Relaxed structures from a DFT study of SiH3 adsorbed on Si-terminated MnP-type RhSi(011) (axes b < a < c) precovered with 4.4 PF3 per nm²

They can include metastable forms and reference structures, such as a clean host or a free molecule. Learned potentials proposed many of the starting structures, and made any amorphous part.

A slab (F21H3P7Rh48Si49), relaxed in rev-vdW-DF2 with the first 48 atoms held:
128
Lattice="13.2151 0 0 -5.5688 11.9845 0 0 0 22.5" pbc="T T F"
Si 12.645 1.027 6
Si 5.431 1.414 6
Si 7.949 4.023 6
Si 0.735 4.41 6
Si 3.253 7.019 6
Si 9.255 7.406 6
Si -1.443 10.016 6
Si 4.559 10.403 6
Rh 10.353 0.718 6.726
Rh 1.421 2.201 6.726
Rh 5.657 3.714 6.726
Rh 9.94 5.197 6.726
Rh 0.961 6.71 6.726
Rh 5.244 8.194 6.726
Rh -3.735 9.707 6.726
Rh 0.548 11.19 6.726
Rh 3.475 0.243 6.992
Rh 7.711 1.756 6.992
Rh -1.221 3.239 6.992
Rh 3.015 4.752 6.992
Rh 7.298 6.235 6.992
Rh -1.681 7.748 6.992
Rh 2.602 9.231 6.992
Rh 6.838 10.744 6.992
Si 3.701 2.543 7.718
Si 9.702 2.93 7.718
Si -0.995 5.539 7.718
Si 5.006 5.926 7.718
Si 7.524 8.535 7.718
Si 0.31 8.922 7.718
Si 2.828 11.531 7.718
Si -4.386 11.918 7.718
Si 0.161 2.173 8.795
Si 6.162 2.559 8.795
Si 8.68 5.169 8.795
Si 1.466 5.556 8.795
Si 3.984 8.165 8.795
Si -3.23 8.552 8.795
Si -0.712 11.161 8.795
Si 5.289 11.548 8.795
Rh 6.848 0.35 9.521
Rh 11.084 1.863 9.521
Rh 2.152 3.346 9.521
Rh 6.388 4.859 9.521
Rh -2.544 6.343 9.521
Rh 1.692 7.856 9.521
Rh 5.975 9.339 9.521
Rh -3.004 10.852 9.521
Rh 4.216 1.406 9.742
Rh 8.452 2.909 9.728
Rh 3.755 5.908 9.729
Rh 8.039 7.396 9.737
Rh -0.943 8.93 9.73
Rh 3.338 10.387 9.739
Rh 7.582 11.9 9.731
Rh -0.463 4.423 9.759
Si -0.267 6.74 10.417
Si 9.149 0.677 10.503
Si 1.901 1.08 10.511
Si 4.466 3.679 10.499
Si 10.409 4.089 10.531
Si 5.707 7.092 10.525
Si 8.286 9.67 10.509
Si 1.031 10.077 10.528
Si 5.592 0.432 11.625
Si 11.71 0.761 11.612
Si 0.891 3.355 11.6
Si 7.036 3.767 11.622
Si 9.418 6.429 11.63
Si 2.315 6.777 11.62
Si 4.702 9.437 11.624
Si -2.375 9.75 11.639
Rh 3.303 0.156 12.238
Rh 7.72 1.56 12.218
Rh 3.023 4.547 12.202
Rh 7.121 6.171 12.228
Rh -1.672 7.536 12.204
Rh 6.85 10.551 12.218
Rh -1.406 3.132 12.254
Rh 2.429 9.141 12.251
Rh 0.304 5.495 12.42
Rh 0.67 1.153 12.823
Rh 5.03 2.582 12.8
Rh 9.196 4.158 12.84
Rh 8.851 8.575 12.807
Rh -0.2 10.1 12.829
Rh 4.155 11.575 12.819
Si 5.24 4.933 12.942
Rh 4.482 7.149 12.886
Si 9.937 1.93 12.962
Si 2.714 2.332 12.983
Si -1.964 5.33 13.003
Si 6.514 8.338 12.976
Si -4.153 10.925 13.017
Si 1.829 11.314 12.997
Si 0.564 7.852 13.119
Si 0.551 5.747 14.716
H 0.783 7.412 14.739
P 0.119 1.532 14.934
P 5.208 2.177 14.979
P 8.825 4.092 15.038
P 9.045 8.169 14.986
P -0.613 10.11 15.008
P 4.423 11.139 14.981
P 4.117 7.051 15.095
F 11.865 1.623 15.526
H 1.734 5.335 15.513
F 6.089 1.028 15.614
F 0.633 2.908 15.552
H -0.636 5.811 15.623
F -3.212 7.085 15.625
F 5.831 10.781 15.614
F 8.34 2.765 15.747
F 3.585 10.002 15.685
F -1.572 11.146 15.712
F 3.878 1.913 15.809
F 7.876 5.1 15.795
F 4.231 5.64 15.818
F 7.76 7.815 15.832
F -1.128 8.814 15.762
F 5.73 3.36 15.883
F 10.116 4.303 15.933
F 2.836 7.553 15.88
F -3.739 9.41 15.87
F 0.66 10.328 15.924
F 9.587 0.303 15.985
F 5.179 7.796 15.993
F 0.727 0.594 16.053

A slab (F21H3P7Rh48Si49), relaxed in rev-vdW-DF2 with the first 48 atoms held:
128
Lattice="13.2151 0 0 -5.5688 11.9845 0 0 0 22.5" pbc="T T F"
Si 12.645 1.027 6
Si 5.431 1.414 6
Si 7.949 4.023 6
Si 0.735 4.41 6
Si 3.253 7.019 6
Si 9.255 7.406 6
Si -1.443 10.016 6
Si 4.559 10.403 6
Rh 10.353 0.718 6.726
Rh 1.421 2.201 6.726
Rh 5.657 3.714 6.726
Rh 9.94 5.197 6.726
Rh 0.961 6.71 6.726
Rh 5.244 8.194 6.726
Rh -3.735 9.707 6.726
Rh 0.548 11.19 6.726
Rh 3.475 0.243 6.992
Rh 7.711 1.756 6.992
Rh -1.221 3.239 6.992
Rh 3.015 4.752 6.992
Rh 7.298 6.235 6.992
Rh -1.681 7.748 6.992
Rh 2.602 9.231 6.992
Rh 6.838 10.744 6.992
Si 3.701 2.543 7.718
Si 9.702 2.93 7.718
Si -0.995 5.539 7.718
Si 5.006 5.926 7.718
Si 7.524 8.535 7.718
Si 0.31 8.922 7.718
Si 2.828 11.531 7.718
Si -4.386 11.918 7.718
Si 0.161 2.173 8.795
Si 6.162 2.559 8.795
Si 8.68 5.169 8.795
Si 1.466 5.556 8.795
Si 3.984 8.165 8.795
Si -3.23 8.552 8.795
Si -0.712 11.161 8.795
Si 5.289 11.548 8.795
Rh 6.848 0.35 9.521
Rh 11.084 1.863 9.521
Rh 2.152 3.346 9.521
Rh 6.388 4.859 9.521
Rh -2.544 6.343 9.521
Rh 1.692 7.856 9.521
Rh 5.975 9.339 9.521
Rh -3.004 10.852 9.521
Rh 4.216 1.403 9.727
Rh 8.455 2.909 9.727
Rh -0.484 4.402 9.726
Rh 3.761 5.909 9.724
Rh 8.039 7.401 9.732
Rh -0.941 8.903 9.723
Rh 3.318 10.362 9.731
Rh 7.579 11.902 9.743
Si 1.898 1.099 10.508
Si 4.471 3.673 10.513
Si 10.407 4.104 10.517
Si -0.248 6.672 10.503
Si 5.721 7.104 10.486
Si 8.275 9.677 10.537
Si 1.007 10.096 10.532
Si 9.168 0.659 10.553
Si 5.622 0.482 11.622
Si 11.729 0.798 11.641
Si 0.9 3.478 11.618
Si 7.035 3.779 11.612
Si 9.417 6.478 11.629
Si 2.309 6.752 11.571
Si 4.738 9.618 11.603
Si -2.353 9.777 11.615
Rh 3.336 0.184 12.213
Rh 7.747 1.599 12.224
Rh -1.377 3.219 12.22
Rh 3.039 4.563 12.202
Rh 7.128 6.181 12.222
Rh -1.663 7.589 12.212
Rh 6.855 10.596 12.287
Rh 2.526 9.154 12.354
Rh 4.49 7.119 12.661
Rh 0.693 1.169 12.824
Rh 5.041 2.598 12.847
Rh 9.196 4.187 12.844
Rh 0.344 5.621 12.847
Rh 8.841 8.606 12.836
Rh -0.145 10.163 12.841
Si 2.713 2.36 12.949
Si 0.554 7.945 12.928
Si 9.972 1.994 13.002
Si 5.272 4.933 12.987
Si -1.987 5.379 13.013
Si 6.493 8.359 12.955
Si -4.105 10.94 12.986
Si 1.865 11.387 13.033
Rh 4.184 11.673 13.013
H 3.958 6.741 14.312
Si 3.302 8.261 14.448
P 0.249 1.163 15
P 5.129 2.136 15.024
P 8.654 4.148 14.996
P 0.603 5.238 15.026
P 8.88 8.171 15.027
P -0.727 10.052 14.992
H 4.319 8.945 15.284
P 4.235 11.508 15.261
H 2.211 7.826 15.376
F 12.086 1.623 15.613
F 8.025 2.846 15.625
F -1.319 8.702 15.565
F 6.058 1.033 15.679
F 1.982 4.798 15.666
F 7.655 5.174 15.661
F 9.722 7.011 15.7
F 7.492 7.877 15.746
F -1.774 11.033 15.651
F 3.795 1.718 15.766
F -0.337 4.211 15.774
F -5.172 11.795 15.809
F 1.185 2.025 15.931
F 9.7 0.898 16.033
F 5.462 3.344 15.989
F 9.847 4.294 16.021
F 0.31 6.456 15.993
F -3.905 9.335 16
F 3.026 10.838 16.049
F 0.419 10.213 16.063
F 5.424 10.897 16.105

A slab (F21H3P7Rh48Si49), relaxed in rev-vdW-DF2 with the first 48 atoms held:
128
Lattice="13.2151 0 0 -5.5688 11.9845 0 0 0 22.5" pbc="T T F"
Si 12.645 1.027 6
Si 5.431 1.414 6
Si 7.949 4.023 6
Si 0.735 4.41 6
Si 3.253 7.019 6
Si 9.255 7.406 6
Si -1.443 10.016 6
Si 4.559 10.403 6
Rh 10.353 0.718 6.726
Rh 1.421 2.201 6.726
Rh 5.657 3.714 6.726
Rh 9.94 5.197 6.726
Rh 0.961 6.71 6.726
Rh 5.244 8.194 6.726
Rh -3.735 9.707 6.726
Rh 0.548 11.19 6.726
Rh 3.475 0.243 6.992
Rh 7.711 1.756 6.992
Rh -1.221 3.239 6.992
Rh 3.015 4.752 6.992
Rh 7.298 6.235 6.992
Rh -1.681 7.748 6.992
Rh 2.602 9.231 6.992
Rh 6.838 10.744 6.992
Si 3.701 2.543 7.718
Si 9.702 2.93 7.718
Si -0.995 5.539 7.718
Si 5.006 5.926 7.718
Si 7.524 8.535 7.718
Si 0.31 8.922 7.718
Si 2.828 11.531 7.718
Si -4.386 11.918 7.718
Si 0.161 2.173 8.795
Si 6.162 2.559 8.795
Si 8.68 5.169 8.795
Si 1.466 5.556 8.795
Si 3.984 8.165 8.795
Si -3.23 8.552 8.795
Si -0.712 11.161 8.795
Si 5.289 11.548 8.795
Rh 6.848 0.35 9.521
Rh 11.084 1.863 9.521
Rh 2.152 3.346 9.521
Rh 6.388 4.859 9.521
Rh -2.544 6.343 9.521
Rh 1.692 7.856 9.521
Rh 5.975 9.339 9.521
Rh -3.004 10.852 9.521
Rh 4.209 1.402 9.725
Rh 8.45 2.921 9.739
Rh -0.484 4.398 9.729
Rh 8.057 7.403 9.726
Rh -0.939 8.906 9.732
Rh 3.334 10.394 9.73
Rh 7.577 11.897 9.73
Rh 3.767 5.932 9.75
Si 5.776 7.078 10.408
Si 9.15 0.684 10.511
Si 1.888 1.102 10.51
Si 10.411 4.095 10.51
Si -0.244 6.669 10.513
Si 8.284 9.675 10.51
Si 1.007 10.098 10.502
Si 4.46 3.675 10.556
Si 5.576 0.49 11.623
Si 11.717 0.751 11.613
Si 0.899 3.458 11.623
Si 9.401 6.432 11.628
Si 2.253 6.717 11.617
Si 4.692 9.454 11.596
Si -2.384 9.749 11.615
Si 6.955 3.757 11.658
Rh 3.295 0.181 12.215
Rh 7.719 1.565 12.226
Rh -1.394 3.158 12.21
Rh 7.113 6.129 12.171
Rh -1.684 7.55 12.212
Rh 2.391 9.149 12.191
Rh 6.835 10.541 12.214
Rh 3.012 4.539 12.255
Rh 4.442 7.097 12.469
Rh 0.661 1.141 12.829
Rh 9.18 4.121 12.82
Rh 0.314 5.576 12.847
Rh 8.822 8.565 12.817
Rh -0.227 10.132 12.818
Rh 4.129 11.537 12.844
Rh 5.026 2.621 12.878
Si 6.473 8.294 12.911
Si 9.959 1.899 12.964
Si 2.688 2.348 12.99
Si -2.008 5.324 12.989
Si 0.54 7.922 12.994
Si -4.147 10.908 12.973
Si 1.797 11.334 12.962
Si 5.231 4.989 13.218
Si 4.398 6.815 14.795
H 5.152 5.333 14.902
P 4.265 10.821 14.944
P 0.111 1.045 14.987
P 5.108 2.101 15.043
P 8.779 3.95 15.008
P 0.621 5.087 14.992
P 8.979 8 14.96
P -0.706 10.05 14.987
F 3.387 9.573 15.419
F 1.896 4.327 15.545
F 4.08 1.051 15.642
F 11.881 1.371 15.555
H 3.194 6.548 15.629
F 8.014 6.889 15.553
F -2.896 7.469 15.609
F 5.618 10.328 15.602
F -2.121 10.384 15.612
F 6.412 1.557 15.747
F 9.051 2.552 15.709
F 7.396 4.252 15.718
H 5.43 7.481 15.652
F -0.48 4.252 15.769
F -0.47 8.691 15.766
F -5.247 11.662 15.755
F 0.19 10.928 15.949
F 0.946 1.917 16.003
F 9.71 4.79 15.971
F 0.68 6.3 16.003
F 8.649 9.101 16.038
F 4.779 3.248 16.083
F 3.819 11.803 16.093

A slab (F21H3P7Rh48Si49), relaxed in rev-vdW-DF2 with the first 48 atoms held:
128
Lattice="13.2151 0 0 -5.5688 11.9845 0 0 0 22.5" pbc="T T F"
Si 12.645 1.027 6
Si 5.431 1.414 6
Si 7.949 4.023 6
Si 0.735 4.41 6
Si 3.253 7.019 6
Si 9.255 7.406 6
Si -1.443 10.016 6
Si 4.559 10.403 6
Rh 10.353 0.718 6.726
Rh 1.421 2.201 6.726
Rh 5.657 3.714 6.726
Rh 9.94 5.197 6.726
Rh 0.961 6.71 6.726
Rh 5.244 8.194 6.726
Rh -3.735 9.707 6.726
Rh 0.548 11.19 6.726
Rh 3.475 0.243 6.992
Rh 7.711 1.756 6.992
Rh -1.221 3.239 6.992
Rh 3.015 4.752 6.992
Rh 7.298 6.235 6.992
Rh -1.681 7.748 6.992
Rh 2.602 9.231 6.992
Rh 6.838 10.744 6.992
Si 3.701 2.543 7.718
Si 9.702 2.93 7.718
Si -0.995 5.539 7.718
Si 5.006 5.926 7.718
Si 7.524 8.535 7.718
Si 0.31 8.922 7.718
Si 2.828 11.531 7.718
Si -4.386 11.918 7.718
Si 0.161 2.173 8.795
Si 6.162 2.559 8.795
Si 8.68 5.169 8.795
Si 1.466 5.556 8.795
Si 3.984 8.165 8.795
Si -3.23 8.552 8.795
Si -0.712 11.161 8.795
Si 5.289 11.548 8.795
Rh 6.848 0.35 9.521
Rh 11.084 1.863 9.521
Rh 2.152 3.346 9.521
Rh 6.388 4.859 9.521
Rh -2.544 6.343 9.521
Rh 1.692 7.856 9.521
Rh 5.975 9.339 9.521
Rh -3.004 10.852 9.521
Rh 4.213 1.403 9.732
Rh 8.453 2.913 9.732
Rh -0.479 4.398 9.727
Rh 3.762 5.916 9.738
Rh 8.032 7.391 9.719
Rh -0.933 8.91 9.726
Rh 3.354 10.397 9.733
Rh 7.578 11.913 9.734
Si 9.159 0.678 10.516
Si 1.896 1.1 10.51
Si 4.459 3.681 10.516
Si 10.415 4.089 10.497
Si -0.222 6.667 10.494
Si 5.712 7.121 10.531
Si 8.238 9.692 10.461
Si 1.031 10.088 10.504
Si 5.578 0.458 11.613
Si 11.703 0.75 11.634
Si 0.899 3.454 11.624
Si 7.016 3.763 11.623
Si 9.406 6.409 11.594
Si 2.326 6.753 11.62
Si -2.363 9.757 11.606
Si 4.795 9.388 11.705
Rh 3.297 0.161 12.221
Rh 7.719 1.569 12.219
Rh -1.393 3.164 12.203
Rh 3.034 4.556 12.236
Rh 7.101 6.158 12.181
Rh -1.654 7.543 12.169
Rh 2.44 9.167 12.207
Rh 6.84 10.556 12.242
Rh 8.84 8.57 12.427
Rh 0.672 1.143 12.783
Rh 5.035 2.583 12.832
Rh 9.192 4.156 12.804
Rh 0.33 5.585 12.829
Rh 4.495 7.154 12.789
Rh -0.225 10.12 12.831
Rh 4.138 11.576 12.826
Si -1.993 5.351 12.943
Si 9.94 1.942 12.99
Si 2.701 2.337 12.979
Si 5.262 4.938 12.996
Si 0.563 7.929 12.953
Si -4.152 10.869 13.001
Si 1.8 11.327 12.96
Si 6.616 8.312 13.337
P 3.894 7.127 14.932
P -0.97 9.97 14.93
P 0.195 1.162 14.955
P 5.274 2.015 14.971
P 8.754 4.442 14.961
P 0.337 5.217 15.032
P 4.127 11.246 15.032
H 8.982 7.856 15.136
F 2.409 7.385 15.428
F -1.847 8.731 15.367
F 6.043 0.716 15.471
F 7.437 5.117 15.514
Si 7.587 8.287 15.496
F 11.98 1.462 15.567
F -1.884 11.077 15.596
F -0.707 4.213 15.678
F 9.781 5.387 15.719
F 3.045 10.303 15.704
F 3.962 1.824 15.838
F 1.028 2.176 15.835
F 4.181 5.825 15.794
F -5.042 11.876 15.839
F 9.34 0.549 15.879
F 5.979 3.028 15.949
F 1.603 4.78 15.863
F -0.076 6.468 15.908
F 4.573 8.141 15.937
F 5.378 10.789 15.876
F 8.823 3.239 15.981
H 7.673 9.644 16.085
F 0.115 9.874 16.07
H 7.032 7.333 16.495

A slab (F21H3P7Rh48Si49), relaxed in rev-vdW-DF2 with the first 48 atoms held:
128
Lattice="13.2151 0 0 -5.5688 11.9845 0 0 0 22.5" pbc="T T F"
Si 12.645 1.027 6
Si 5.431 1.414 6
Si 7.949 4.023 6
Si 0.735 4.41 6
Si 3.253 7.019 6
Si 9.255 7.406 6
Si -1.443 10.016 6
Si 4.559 10.403 6
Rh 10.353 0.718 6.726
Rh 1.421 2.201 6.726
Rh 5.657 3.714 6.726
Rh 9.94 5.197 6.726
Rh 0.961 6.71 6.726
Rh 5.244 8.194 6.726
Rh -3.735 9.707 6.726
Rh 0.548 11.19 6.726
Rh 3.475 0.243 6.992
Rh 7.711 1.756 6.992
Rh -1.221 3.239 6.992
Rh 3.015 4.752 6.992
Rh 7.298 6.235 6.992
Rh -1.681 7.748 6.992
Rh 2.602 9.231 6.992
Rh 6.838 10.744 6.992
Si 3.701 2.543 7.718
Si 9.702 2.93 7.718
Si -0.995 5.539 7.718
Si 5.006 5.926 7.718
Si 7.524 8.535 7.718
Si 0.31 8.922 7.718
Si 2.828 11.531 7.718
Si -4.386 11.918 7.718
Si 0.161 2.173 8.795
Si 6.162 2.559 8.795
Si 8.68 5.169 8.795
Si 1.466 5.556 8.795
Si 3.984 8.165 8.795
Si -3.23 8.552 8.795
Si -0.712 11.161 8.795
Si 5.289 11.548 8.795
Rh 6.848 0.35 9.521
Rh 11.084 1.863 9.521
Rh 2.152 3.346 9.521
Rh 6.388 4.859 9.521
Rh -2.544 6.343 9.521
Rh 1.692 7.856 9.521
Rh 5.975 9.339 9.521
Rh -3.004 10.852 9.521
Rh 4.221 1.404 9.736
Rh 8.451 2.937 9.732
Rh -0.484 4.395 9.733
Rh 3.757 5.907 9.73
Rh 8.036 7.394 9.729
Rh -0.939 8.902 9.729
Rh 7.585 11.897 9.729
Rh 3.355 10.409 9.75
Si 9.115 0.73 10.411
Si 1.898 1.098 10.508
Si 4.459 3.676 10.509
Si 10.418 4.1 10.507
Si -0.234 6.672 10.512
Si 5.715 7.083 10.51
Si 8.296 9.661 10.505
Si 1.018 10.088 10.555
Si 11.729 0.749 11.593
Si 0.881 3.447 11.615
Si 7.001 3.742 11.626
Si 9.411 6.451 11.618
Si 2.322 6.762 11.622
Si 4.706 9.367 11.616
Si -2.347 9.755 11.623
Si 5.612 0.398 11.657
Rh 3.3 0.172 12.216
Rh 7.693 1.539 12.188
Rh -1.403 3.145 12.217
Rh 3.02 4.558 12.213
Rh 7.123 6.15 12.207
Rh -1.662 7.559 12.228
Rh 6.854 10.522 12.191
Rh 2.41 9.131 12.253
Rh 4.128 11.51 12.468
Rh 0.644 1.121 12.841
Rh 5.008 2.571 12.821
Rh 9.182 4.12 12.797
Rh 0.323 5.569 12.823
Rh 4.492 7.127 12.844
Rh 8.846 8.567 12.835
Si 9.928 1.871 12.909
Rh -0.182 10.155 12.866
Si 2.668 2.341 12.978
Si 5.245 4.916 12.992
Si -2.01 5.328 12.963
Si 0.563 7.917 12.99
Si 6.522 8.324 12.989
Si -4.131 10.906 12.96
Si 1.888 11.327 13.228
Si 3.916 11.296 14.789
P -0.048 0.961 14.946
H 2.246 11.345 14.914
P 5.085 2.105 14.996
P 8.666 4.079 14.96
P 0.473 5.026 14.981
P 3.969 7.204 15.002
P 8.911 8.141 15.018
P -0.719 10.015 15.026
F 6.803 11.653 15.434
F 1.332 3.812 15.538
F 7.23 4.411 15.545
F 4.066 1.067 15.626
F 12.195 2.011 15.621
F 2.769 8.047 15.601
H 4.194 10.068 15.577
F -2.16 10.332 15.597
H 9.661 0.489 15.685
F 6.386 1.594 15.733
F 7.876 7.127 15.66
F 8.905 2.748 15.788
F -0.869 4.703 15.763
F 3.697 5.866 15.801
F -3.021 7.641 15.786
F -0.498 8.63 15.771
F 9.51 5.01 15.914
F 4.742 3.296 15.973
F 0.985 6.119 15.993
F 5.099 7.764 15.962
F 8.553 9.361 15.959
F 1.059 0.941 16.07
F 0.102 10.877 16.068
